DFT results

Ca3InN in Pm-3m by vdW-DF3-opt1 => cell volume per atom 23.1 Å3/atom
TiMo2Si2C5 in P3m1 by hybrid DFT (HSE06) => cell volume per atom 11.7 Å3/atom
CaZn2SO6 in R-3 by MACE-MPA-0+D3(BJ) (machine-learned potential) => cell volume per atom 11.2 Å3/atom
V2MoIr in Fm-3m by SG4 => cell volume per atom 13.7 Å3/atom